DFT results

Compound	Theory	Remark	Result
amorphous Ti37Ta33Nb30 oxide	r2SCAN with HSE06's shift	a learned potential made the glass	calculated E_Tauc 4.19 eV; RI at 633 nm 2.220
amorphous Al73Ta27 oxide	r2SCAN with HSE06's shift	a learned potential made the glass	calculated E_Tauc 5.02 eV; RI at 633 nm 1.837
a-Hf0.66Y0.21Si0.13O1.895	r2SCAN with HSE06's shift	a learned potential made the glass	calculated E_Tauc 5.63 eV; RI at 633 nm 1.998
amorphous Ge38In9Se53	r2SCAN with HSE06's shift	a learned potential made the glass; this method failed a lab check: Tauc gap, between like materials	calculated E_Tauc 0.929 eV
amorphous Zr67Ti25Ta8 oxide	r2SCAN with HSE06's shift	a learned potential made the glass	calculated E_Tauc 4.34 eV; RI at 633 nm 2.264
a-Ta0.36Y0.34Hf0.3O2.01	r2SCAN with HSE06's shift	a learned potential made the glass	calculated E_Tauc 5.07 eV; RI at 633 nm 2.060
a-B0.53Si0.26P0.21O1.84	r2SCAN with HSE06's shift	a learned potential made the glass	calculated E_Tauc 7.65 eV; RI at 633 nm 1.491
a-Al0.94Nb0.06O1.56	r2SCAN with HSE06's shift	a learned potential made the glass	calculated E_Tauc 4.44 eV; RI at 633 nm 1.718
a-Si0.8Ti0.2O2	r2SCAN with HSE06's shift	a learned potential made the glass	calculated E_Tauc 4.89 eV; RI at 633 nm 1.593
a-Hf0.71Y0.22Al0.07O1.855	r2SCAN with HSE06's shift	a learned potential made the glass	calculated E_Tauc 5.53 eV; RI at 633 nm 2.028
a-Si0.71P0.18Ge0.11O2.09	r2SCAN with HSE06's shift	a learned potential made the glass	calculated E_Tauc 5.91 eV; RI at 633 nm 1.492
amorphous As50Ge20Te30	r2SCAN with HSE06's shift	a learned potential made the glass; this method failed a lab check: Tauc gap, between like materials	calculated E_Tauc 0.631 eV
amorphous Si53Mg47 oxynitride with 53% N	r2SCAN with HSE06's shift	a learned potential made the glass	calculated E_Tauc 4.57 eV; RI at 633 nm 1.837
amorphous Hf39Ti38Al23 oxide	r2SCAN with HSE06's shift	a learned potential made the glass	calculated E_Tauc 4.19 eV; RI at 633 nm 2.128
a-Si0.53Al0.25P0.22O1.985	r2SCAN with HSE06's shift	a learned potential made the glass	calculated E_Tauc 7.21 eV; RI at 633 nm 1.496
a-Al0.5Ta0.3Mg0.2O1.7	r2SCAN with HSE06's shift	a learned potential made the glass	calculated E_Tauc 4.97 eV; RI at 633 nm 1.850